DFT results

- cesium oxide in R-3m, (11-20) surface plane, 10.7 Å film: AM05 ionisation energy 1.44 eV
- Si5C3, 2D slab: r²SCAN ionisation energy 4.97 eV